Simulation summary

formula & symmetry & system & method & remark & result & lab value \\
\hline
monoclinic SnHfS4 & P2/m & - & PBE+D3(BJ) & - & mean distance between the tin site and the 6 closest atoms 2.581 Å & - \\
monoclinic Ni3IrSi4 & Pm & - & GFN1-xTB (tight binding) & doubtful: it relaxed to a cell whose proportions differ from the given one's by over 8% & wavenumber of the lowest-lying optical phonon at the Brillouin zone centre (negative if imaginary) 79.25 1/cm & - \\
HfTeSe2 & - & 2D form & PBE & - & average distance from each atom to its closest neighbor 2.685 Å; vertical distance between the top and bottom atoms 6.871 Å; length of lattice vector a 3.849 Å; unit-cell parameter b 5.441 Å; mean distance between the selenium site and the 4 closest atoms 2.788 Å & - \\
hexagonal Hf3Ge3N8 & P-6 & - & r2SCAN+rVV10 & - & calculated VBM–CBM gap 2.01 eV & - \\
BaSnS3 & P63/mmc & - & PBEsol & - & crystal density 4.666 g/cm^3; average distance from each atom to its closest neighbor 2.718 Å; length of lattice vector a 6.813 Å; unit-cell parameter c 6.236 Å; mean distance between the tin site and the 6 closest atoms 2.546 Å & BaSnS3 (monoclinic): density 4.14 g/cm³ (experimental) \\
MnCd3 & P4/mmm & - & PBE & - & density of states N(E) averaged over approximately EF ± 0.4 eV 0.481 states/eV per atom; largest on-site spin moment 4.227 Bohr magnetons & - \\
NiAs-type nickel monotelluride & - & -2% uniaxial strain along [0001] & PBEsol & without LO-TO splitting & highest Γ-point phonon frequency 238 1/cm & - \\
NaCuHgTe2 & P-4m2 & - & PBEsol & - & crystal density 6.475 g/cm^3; average distance from each atom to its closest neighbor 2.813 Å; length of lattice vector a 4.551 Å; unit-cell parameter c 6.715 Å; mean distance between the copper site and the 4 closest atoms 2.804 Å & - \\